At the r2SCAN meta-GGA level, an O atom (bonded to 3 In and 1 Ga; to 2 In and 1 Ga without the defect; 3.30 Å from the defect) at an O vacancy with one H 2.1 Å away (charge -1; as H on metal; the missing O was bonded to 2 In and 1 Ga; the metals nearest to the vacant site are Ga at 1.6 Å, In at 2.0 Å, In at 2.2 Å, In at 3.7 Å and Ga at 3.7 Å) in a-In-Ga-O (cation ratio In:Ga = 1:1) (remark: not checked against measurements; a learned potential made the glass; it may ionize in a larger cell; metals trap two of the electrons, and in HSE06 such forms are almost never as stable as charge +1; without the cell's charged background, about 0.2 eV higher per unit of positive charge; with the core hole its sign may differ) shows an initial-state O 1s binding-energy shift (relative to its element's mean in the defect-free film) of -0.23 eV and an initial-state O 1s binding-energy shift (relative to the same atom without the defect) of -0.05 eV.
At the r2SCAN meta-GGA level, an O atom (neighbours Zn at 1.89 Å (which has 3 O), Ga at 1.94 Å (5 O), Zn at 2.09 Å (4 O), In at 2.17 Å (6 O); 2.84 Å from the defect) at an O vacancy holding one H (charge +1; as H on metal; the missing O was bonded to 3 In and 1 Zn; nearest metals In at 2.2 Å, In at 2.3 Å, Zn at 2.5 Å, In at 2.6 Å and Ga at 3.3 Å) in amorphous In-Ga-Zn-O (In:Ga:Zn = 4:1:1) (remark: not checked against measurements; a learned potential made the glass; without the cell's charged background, about 0.2 eV higher per unit of positive charge; with the core hole its sign may differ) shows an initial-state O 1s binding-energy shift (relative to its element's mean in the defect-free film) of 0.50 eV and an initial-state O 1s binding-energy shift (relative to the same atom without the defect) of 0.58 eV.
According to r2SCAN meta-GGA, an O atom (bonded to 2 Ga and 1 Zn; 3.06 Å from the defect) at interstitial H (charge -1; as H on metal; nearest metals Zn at 1.7 Å, Ga at 1.7 Å, Ga at 2.8 Å, Ga at 3.0 Å and Ga at 3.4 Å) in amorphous Ga-Zn oxide (Ga:Zn = 2:1) (remark: not checked against measurements; a learned potential made the glass; usually not the lowest form at this charge; without the cell's charged background, about 0.2 eV higher per unit of positive charge; with the core hole its sign may differ) has an initial-state O 1s binding-energy shift (relative to its element's mean in the defect-free film) of 0.06 eV and an initial-state O 1s binding-energy shift (relative to the same atom without the defect) of -0.09 eV.
At the r2SCAN meta-GGA level, an O atom (bonded to 4 Zn; 3.07 Å from the defect) at interstitial H (charge -1; as a hydroxyl; nearest metals Zn at 2.4 Å, Zn at 2.4 Å, In at 2.6 Å, In at 2.7 Å and Zn at 2.7 Å) in a-In-Zn-O (cation ratio In:Zn = 1:2) (remark: not checked against measurements; a learned potential made the glass; it may ionize in a larger cell; metals trap two of the electrons, and in HSE06 such forms are almost never as stable as charge +1; includes a lasting rearrangement of the glass; without the cell's charged background, about 0.2 eV higher per unit of positive charge; with the core hole its sign may differ) shows an initial-state O 1s binding-energy shift (relative to its element's mean in the defect-free film) of 0.55 eV and an initial-state O 1s binding-energy shift (relative to the same atom without the defect) of 0.07 eV.
According to r2SCAN meta-GGA, an O atom (bonded to 2 In and 1 Ga; 2.90 Å from the defect) at interstitial H (charge +1; as a hydroxyl; nearest metals In at 2.6 Å, In at 2.7 Å, Ga at 2.7 Å, In at 2.8 Å and In at 3.0 Å) in amorphous In-Ga-Zn oxide (In:Ga:Zn = 2:1:2) (remark: not checked against measurements; a learned potential made the glass; without the cell's charged background, about 0.2 eV higher per unit of positive charge; with the core hole its sign may differ) has an initial-state O 1s binding-energy shift (relative to its element's mean in the defect-free film) of -0.02 eV and an initial-state O 1s binding-energy shift (relative to the same atom without the defect) of 0.38 eV.
According to r2SCAN meta-GGA, an O atom (bonded to 2 In and 2 Zn; 3.12 Å from the defect) at two interstitial H from a split H2 (charge 0; as one H on metal and a hydroxyl; the metals nearest to either H are Zn at 1.7 Å, Zn at 1.7 Å, Zn at 2.3 Å, Zn at 2.4 Å and Zn at 2.6 Å) in a-In-Zn-O (cation ratio In:Zn = 1:5) (remark: not checked against measurements; a learned potential made the glass; with the core hole its sign may differ) has an initial-state O 1s binding-energy shift (relative to its element's mean in the defect-free film) of 0.04 eV and an initial-state O 1s binding-energy shift (relative to the same atom without the defect) of 0.25 eV.
According to r2SCAN meta-GGA, an O atom (bonded to 1 In, 2 Ga and 1 Zn; 3.37 Å from the defect) at an O vacancy (charge +2; the missing O was bonded to 2 Ga and 1 Zn; nearest metals Ga at 2.0 Å, Ga at 2.3 Å, Ga at 2.6 Å, Zn at 2.7 Å and In at 3.4 Å) in amorphous In-Ga-Zn-O (In:Ga:Zn = 1:4:1) (remark: not checked against measurements; a learned potential made the glass; includes a lasting rearrangement of the glass; without the cell's charged background, about 0.2 eV higher per unit of positive charge; with the core hole its sign may differ) has an initial-state O 1s binding-energy shift (relative to its element's mean in the defect-free film) of 0.29 eV and an initial-state O 1s binding-energy shift (relative to the same atom without the defect) of 0.19 eV.
According to r2SCAN meta-GGA, an O atom (neighbours Ga at 1.82 Å (which has 4 O), Zn at 1.97 Å (4 O), In at 2.19 Å (5 O)) in amorphous In-Ga-Zn-O (In:Ga:Zn = 2:1:3) (defect-free, quenched sample 4) (remark: not checked against measurements; a learned potential made the glass) has an initial-state O 1s binding-energy shift (relative to its element's mean in the defect-free film) of -0.08 eV.
At the r2SCAN meta-GGA level, an O atom (bonded to 1 Ga and 3 Zn; 2.92 Å from the defect) at interstitial H (charge +1; as a hydroxyl; nearest metals Ga at 2.4 Å, Zn at 2.4 Å, Zn at 2.5 Å, Ga at 2.6 Å and Zn at 2.7 Å) in a-Ga-Zn-O (cation ratio Ga:Zn = 1:5) (remark: not checked against measurements; a learned potential made the glass; without the cell's charged background, about 0.2 eV higher per unit of positive charge; with the core hole its sign may differ) shows an initial-state O 1s binding-energy shift (relative to its element's mean in the defect-free film) of 0.41 eV and an initial-state O 1s binding-energy shift (relative to the same atom without the defect) of 0.06 eV.
At the r2SCAN meta-GGA level, an O atom (bonded to 2 In and 2 Zn; 3.52 Å from the defect) at an O vacancy (charge +2; the missing O was bonded to 2 In and 2 Zn; nearest metals Zn at 2.1 Å, In at 2.2 Å, In at 2.4 Å, Zn at 3.1 Å and In at 3.8 Å) in amorphous In-Ga-Zn-O (In:Ga:Zn = 3:1:1) (remark: not checked against measurements; a learned potential made the glass; without the cell's charged background, about 0.2 eV higher per unit of positive charge; with the core hole its sign may differ) shows an initial-state O 1s binding-energy shift (relative to its element's mean in the defect-free film) of -0.23 eV and an initial-state O 1s binding-energy shift (relative to the same atom without the defect) of -0.13 eV.
At the r2SCAN meta-GGA level, an O atom (bonded to 1 In and 2 Ga; 3.37 Å from the defect) at an O vacancy holding one H (charge +1; as H on metal; the missing O was bonded to 1 In and 2 Ga; nearest metals Ga at 1.8 Å, In at 2.2 Å, Ga at 2.5 Å, Ga at 3.4 Å and Ga at 3.8 Å) in amorphous In-Ga-Zn oxide (In:Ga:Zn = 2:3:1) (remark: not checked against measurements; a learned potential made the glass; without the cell's charged background, about 0.2 eV higher per unit of positive charge; with the core hole its sign may differ) shows an initial-state O 1s binding-energy shift (relative to its element's mean in the defect-free film) of 0.36 eV and an initial-state O 1s binding-energy shift (relative to the same atom without the defect) of -0.01 eV.
According to r2SCAN meta-GGA, an O atom (bonded to 2 In and 1 Ga; 3.78 Å from the defect) at an O vacancy with one H 2.5 Å away (charge -1; as H on metal; the missing O was bonded to 4 In; the metals nearest to the vacant site are In at 1.9 Å, In at 2.0 Å, In at 2.5 Å, In at 2.7 Å and Ga at 3.6 Å) in amorphous InGaZnO4 of low density (5.53 g/cm³) (remark: not checked against measurements; a learned potential made the glass; metals trap two of the electrons, and in HSE06 such forms are almost never as stable as charge +1; includes a lasting rearrangement of the glass; without the cell's charged background, about 0.2 eV higher per unit of positive charge; with the core hole its sign may differ) has an initial-state O 1s binding-energy shift (relative to its element's mean in the defect-free film) of -0.10 eV and an initial-state O 1s binding-energy shift (relative to the same atom without the defect) of -0.49 eV.
At the r2SCAN meta-GGA level, an O atom (bonded to 2 Ga and 1 Zn; 3.40 Å from the defect) at interstitial H (charge -1; as a hydroxyl; nearest metals Ga at 2.3 Å, Zn at 2.4 Å, Zn at 2.6 Å, Zn at 2.7 Å and Zn at 3.0 Å) in a-Ga-Zn-O (cation ratio Ga:Zn = 1:2) (remark: not checked against measurements; a learned potential made the glass; metals trap two of the electrons, and in HSE06 such forms are almost never as stable as charge +1; includes a lasting rearrangement of the glass; without the cell's charged background, about 0.2 eV higher per unit of positive charge; with the core hole its sign may differ) shows an initial-state O 1s binding-energy shift (relative to its element's mean in the defect-free film) of 0.03 eV and an initial-state O 1s binding-energy shift (relative to the same atom without the defect) of 0.14 eV.
At the r2SCAN meta-GGA level, an O atom (neighbours Zn at 1.99 Å (which has 4 O), In at 2.13 Å (5 O), In at 2.14 Å (5 O), In at 2.15 Å (5 O); 2.81 Å from the defect) at an O vacancy (charge +2; the missing O was bonded to 3 In and 1 Zn; nearest metals In at 2.0 Å, Zn at 2.2 Å, In at 2.4 Å, In at 2.5 Å and In at 3.5 Å) in amorphous In-Zn oxide (In:Zn = 1:1) (remark: not checked against measurements; a learned potential made the glass; without the cell's charged background, about 0.2 eV higher per unit of positive charge; with the core hole its sign may differ) shows an initial-state O 1s binding-energy shift (relative to its element's mean in the defect-free film) of 0.87 eV and an initial-state O 1s binding-energy shift (relative to the same atom without the defect) of 0.56 eV.
According to r2SCAN meta-GGA, an O atom (bonded to 3 Ga; 2.10 Å from the defect) at an O vacancy (charge 0; the missing O was bonded to 1 In and 2 Ga; nearest metals Ga at 1.6 Å, In at 1.7 Å, Ga at 1.9 Å, Ga at 3.0 Å and Ga at 3.4 Å) in a-In-Ga-O (cation ratio In:Ga = 1:2) (remark: not checked against measurements; a learned potential made the glass; with the core hole its sign may differ) has an initial-state O 1s binding-energy shift (relative to its element's mean in the defect-free film) of -0.01 eV and an initial-state O 1s binding-energy shift (relative to the same atom without the defect) of 0.59 eV.
According to r2SCAN meta-GGA, an O atom (neighbours Ga at 1.85 Å (which has 4 O), Ga at 1.86 Å (5 O), Zn at 2.00 Å (4 O); 1.65 Å from the defect) at an O vacancy (charge +2; the missing O was bonded to 2 Ga and 1 Zn; nearest metals Zn at 1.8 Å, Ga at 2.0 Å, Ga at 2.4 Å, Ga at 3.0 Å and Zn at 3.2 Å) in a-Ga-Zn-O (cation ratio Ga:Zn = 1:1) (remark: not checked against measurements; a learned potential made the glass; without the cell's charged background, about 0.2 eV higher per unit of positive charge; with the core hole its sign may differ) has an initial-state O 1s binding-energy shift (relative to its element's mean in the defect-free film) of 0.35 eV and an initial-state O 1s binding-energy shift (relative to the same atom without the defect) of 0.64 eV.
At the r2SCAN meta-GGA level, an O atom (bonded to 1 In and 3 Zn; 3.24 Å from the defect) at an O vacancy (charge 0; the missing O was bonded to 4 Zn; nearest metals Zn at 1.6 Å, Zn at 1.8 Å, Zn at 1.9 Å, Zn at 2.6 Å and Ga at 3.5 Å) in amorphous In-Ga-Zn oxide (In:Ga:Zn = 1:3:6) (remark: not checked against measurements; a learned potential made the glass; with the core hole its sign may differ) shows an initial-state O 1s binding-energy shift (relative to its element's mean in the defect-free film) of -0.53 eV and an initial-state O 1s binding-energy shift (relative to the same atom without the defect) of -0.04 eV.
According to r2SCAN meta-GGA, an O atom (bonded to 3 In and 1 Ga; 2.78 Å from the defect) at an O vacancy holding two H (charge +2; as one H on metal and a hydroxyl; the missing O was bonded to 2 In and 2 Ga; nearest metals Ga at 1.7 Å, In at 2.3 Å, In at 2.4 Å, Ga at 2.6 Å and In at 3.5 Å) in amorphous In-Ga-Zn-O (In:Ga:Zn = 3:2:1) (remark: not checked against measurements; a learned potential made the glass; without the cell's charged background, about 0.2 eV higher per unit of positive charge; with the core hole its sign may differ) has an initial-state O 1s binding-energy shift (relative to its element's mean in the defect-free film) of 0.23 eV and an initial-state O 1s binding-energy shift (relative to the same atom without the defect) of 0.43 eV.
At the r2SCAN meta-GGA level, an O atom (bonded to 4 In; 3.40 Å from the defect) at interstitial H (charge -1; as a hydroxyl; nearest metals Zn at 2.5 Å, Zn at 2.6 Å, Ga at 2.7 Å, In at 2.9 Å and Zn at 3.0 Å) in amorphous In-Ga-Zn-O (In:Ga:Zn = 1:1:2) (remark: not checked against measurements; a learned potential made the glass; metals trap two of the electrons, and in HSE06 such forms are almost never as stable as charge +1; includes a lasting rearrangement of the glass; without the cell's charged background, about 0.2 eV higher per unit of positive charge; with the core hole its sign may differ) shows an initial-state O 1s binding-energy shift (relative to its element's mean in the defect-free film) of 0.07 eV and an initial-state O 1s binding-energy shift (relative to the same atom without the defect) of 0.17 eV.
At the r2SCAN meta-GGA level, an O atom (bonded to 1 In and 2 Ga; 3.54 Å from the defect) at an O vacancy holding one H (charge -1; as H on metal; the missing O was bonded to 1 In and 2 Ga; nearest metals Ga at 1.6 Å, In at 1.7 Å, Ga at 2.2 Å, Ga at 3.3 Å and In at 3.4 Å) in a-In-Ga-O (cation ratio In:Ga = 1:5) (remark: not checked against measurements; a learned potential made the glass; metals trap two of the electrons, and in HSE06 such forms are almost never as stable as charge +1; includes a lasting rearrangement of the glass; without the cell's charged background, about 0.2 eV higher per unit of positive charge; with the core hole its sign may differ) shows an initial-state O 1s binding-energy shift (relative to its element's mean in the defect-free film) of 0.25 eV and an initial-state O 1s binding-energy shift (relative to the same atom without the defect) of 0.04 eV.
According to r2SCAN meta-GGA, an O atom (bonded to 3 Ga; 3.12 Å from the defect) at an O vacancy holding one H (charge -1; as H on metal; the missing O was bonded to 2 Ga and 1 Zn; nearest metals Ga at 1.4 Å, Ga at 1.8 Å, Zn at 2.8 Å, Ga at 3.2 Å and Ga at 3.3 Å) in amorphous Ga-Zn oxide (Ga:Zn = 5:1) (remark: not checked against measurements; a learned potential made the glass; metals trap two of the electrons; without the cell's charged background, about 0.2 eV higher per unit of positive charge; with the core hole its sign may differ) has an initial-state O 1s binding-energy shift (relative to its element's mean in the defect-free film) of 0.56 eV and an initial-state O 1s binding-energy shift (relative to the same atom without the defect) of 0.08 eV.
At the r2SCAN meta-GGA level, an O atom (bonded to 3 Ga; 3.69 Å from the defect) at interstitial H (charge -1; as a hydroxyl; nearest metals Ga at 2.5 Å, Ga at 2.5 Å, Ga at 2.7 Å, Ga at 2.9 Å and Ga at 3.1 Å) in amorphous Ga2O3 (remark: not checked against measurements; a learned potential made the glass; metals trap two of the electrons; without the cell's charged background, about 0.2 eV higher per unit of positive charge; with the core hole its sign may differ) shows an initial-state O 1s binding-energy shift (relative to its element's mean in the defect-free film) of 0.46 eV and an initial-state O 1s binding-energy shift (relative to the same atom without the defect) of 0.17 eV.
According to r2SCAN meta-GGA, an O atom (of a hydroxyl; neighbours In at 2.21 Å (which has 5 O), In at 2.30 Å (5 O), In at 2.37 Å (6 O); H at 0.988 Å; 0.99 Å from the defect) at interstitial H (charge -1; as a hydroxyl; nearest metals In at 2.3 Å, In at 2.6 Å, In at 2.7 Å, In at 2.9 Å and In at 3.0 Å) in In₂O₃ in the amorphous phase (remark: not checked against measurements; a learned potential made the glass; metals trap two of the electrons, and in HSE06 such forms are almost never as stable as charge +1; includes a lasting rearrangement of the glass; without the cell's charged background, about 0.2 eV higher per unit of positive charge; with the core hole its sign may differ) has an initial-state O 1s binding-energy shift (relative to its element's mean in the defect-free film) of 0.68 eV and an initial-state O 1s binding-energy shift (relative to the same atom without the defect) of 0.93 eV.
At the r2SCAN meta-GGA level, an O atom (bonded to 3 In and 1 Zn; 3.03 Å from the defect) at an O vacancy holding two H (charge 0; as two H on metals; the missing O was bonded to 3 In; nearest metals In at 1.8 Å, In at 2.3 Å, In at 2.4 Å, In at 3.1 Å and In at 3.3 Å) in a-In-Zn-O (cation ratio In:Zn = 5:1) (remark: not checked against measurements; a learned potential made the glass; with the core hole its sign may differ) shows an initial-state O 1s binding-energy shift (relative to its element's mean in the defect-free film) of -0.16 eV and an initial-state O 1s binding-energy shift (relative to the same atom without the defect) of -0.04 eV.
According to r2SCAN meta-GGA, an O atom (bonded to 1 In, 1 Ga and 2 Zn; 2.61 Å from the defect) at an O vacancy holding two H (charge +2; as one H on metal and a hydroxyl; the missing O was bonded to 2 In and 2 Zn; nearest metals In at 1.9 Å, Zn at 2.1 Å, Zn at 2.2 Å, In at 2.6 Å and Zn at 3.7 Å) in amorphous In-Ga-Zn oxide (In:Ga:Zn = 5:1:3) (remark: not checked against measurements; a learned potential made the glass; without the cell's charged background, about 0.2 eV higher per unit of positive charge; with the core hole its sign may differ) has an initial-state O 1s binding-energy shift (relative to its element's mean in the defect-free film) of 0.52 eV and an initial-state O 1s binding-energy shift (relative to the same atom without the defect) of 0.33 eV.
At the r2SCAN meta-GGA level, an O atom (bonded to 2 Ga and 1 Zn; 2.98 Å from the defect) at an O vacancy (charge 0; the missing O was bonded to 2 In and 1 Ga; nearest metals Zn at 1.5 Å, Ga at 1.8 Å, In at 2.2 Å, In at 2.4 Å and In at 3.7 Å) in amorphous In-Ga-Zn-O (In:Ga:Zn = 1:2:1) (remark: not checked against measurements; a learned potential made the glass; with the core hole its sign may differ) shows an initial-state O 1s binding-energy shift (relative to its element's mean in the defect-free film) of -0.16 eV and an initial-state O 1s binding-energy shift (relative to the same atom without the defect) of 0.15 eV.
At the r2SCAN meta-GGA level, an O atom (bonded to 1 In, 1 Ga and 1 Zn; 3.12 Å from the defect) at an O vacancy holding one H (charge +1; as H on metal; the missing O was bonded to 1 In, 1 Ga and 2 Zn; nearest metals Ga at 1.8 Å, Zn at 2.0 Å, In at 2.5 Å, Zn at 2.6 Å and Ga at 3.2 Å) in amorphous In-Ga-Zn-O (In:Ga:Zn = 1:1:4) (remark: not checked against measurements; a learned potential made the glass; without the cell's charged background, about 0.2 eV higher per unit of positive charge; with the core hole its sign may differ) shows an initial-state O 1s binding-energy shift (relative to its element's mean in the defect-free film) of -0.27 eV and an initial-state O 1s binding-energy shift (relative to the same atom without the defect) of -0.02 eV.
At the r2SCAN meta-GGA level, an O atom (bonded to 2 In and 2 Zn; 3.02 Å from the defect) at an O vacancy with one H 2.6 Å away (charge -1; as H on metal; the missing O was bonded to 2 In and 2 Zn; the metals nearest to the vacant site are In at 1.6 Å, In at 1.9 Å, Zn at 2.6 Å, Zn at 2.7 Å and Zn at 2.9 Å) in amorphous In-Ga-Zn oxide (In:Ga:Zn = 5:1:6) (remark: not checked against measurements; a learned potential made the glass; it may ionize in a larger cell; metals trap two of the electrons, and in HSE06 such forms are almost never as stable as charge +1; without the cell's charged background, about 0.2 eV higher per unit of positive charge; with the core hole its sign may differ) shows an initial-state O 1s binding-energy shift (relative to its element's mean in the defect-free film) of 0.16 eV and an initial-state O 1s binding-energy shift (relative to the same atom without the defect) of 0.00 eV.
According to r2SCAN meta-GGA, an O atom (bonded to 2 In and 1 Ga; 3.25 Å from the defect) at interstitial H (charge -1; as a hydroxyl; nearest metals Ga at 2.3 Å, In at 2.4 Å, Ga at 2.6 Å, In at 2.6 Å and In at 3.4 Å) in amorphous In-Ga oxide (In:Ga = 3:1) (remark: not checked against measurements; a learned potential made the glass; it may ionize in a larger cell; metals trap two of the electrons, and in HSE06 such forms are almost never as stable as charge +1; without the cell's charged background, about 0.2 eV higher per unit of positive charge; with the core hole its sign may differ) has an initial-state O 1s binding-energy shift (relative to its element's mean in the defect-free film) of 0.03 eV and an initial-state O 1s binding-energy shift (relative to the same atom without the defect) of 0.02 eV.
At the r2SCAN meta-GGA level, an O atom (neighbours Zn at 2.04 Å (which has 4 O), In at 2.12 Å (5 O), In at 2.31 Å (5 O); 2.66 Å from the defect) at interstitial H (charge -1; as H on metal; nearest metals In at 1.9 Å, In at 2.0 Å, In at 2.2 Å, In at 3.0 Å and Zn at 3.3 Å) in amorphous In-Zn oxide (In:Zn = 2:1) (remark: not checked against measurements; a learned potential made the glass; usually not the lowest form at this charge; includes a lasting rearrangement of the glass; without the cell's charged background, about 0.2 eV higher per unit of positive charge; with the core hole its sign may differ) shows an initial-state O 1s binding-energy shift (relative to its element's mean in the defect-free film) of -0.57 eV and an initial-state O 1s binding-energy shift (relative to the same atom without the defect) of -0.76 eV.
At the r2SCAN meta-GGA level, an O atom (bonded to 2 In and 1 Ga; 3.19 Å from the defect) at an O vacancy with one H 2.6 Å away (charge -1; as H on metal; the missing O was bonded to 2 In and 1 Ga; the metals nearest to the vacant site are In at 1.4 Å, In at 1.9 Å, Ga at 2.2 Å, In at 3.4 Å and In at 3.4 Å) in a-In-Ga-O (cation ratio In:Ga = 2:1) (remark: not checked against measurements; a learned potential made the glass; metals trap two of the electrons, and in HSE06 such forms are almost never as stable as charge +1; without the cell's charged background, about 0.2 eV higher per unit of positive charge; with the core hole its sign may differ) shows an initial-state O 1s binding-energy shift (relative to its element's mean in the defect-free film) of 0.29 eV and an initial-state O 1s binding-energy shift (relative to the same atom without the defect) of -0.03 eV.